{"formula": "substitutional Al on Ni sites at the Σ27 (1 -4 1)/(-11 -4 5) asymmetric grain boundary (35.4°) of CsCl-type NiAl", "case": "lowest arrangement found, 3.83 antisite atoms per nm²", "xc": "RPBE", "remark": "not checked against measurements", "average segregation energy per antisite atom relative to a substitutional site in bulk NiAl (negative if bound) [eV]": -1.31}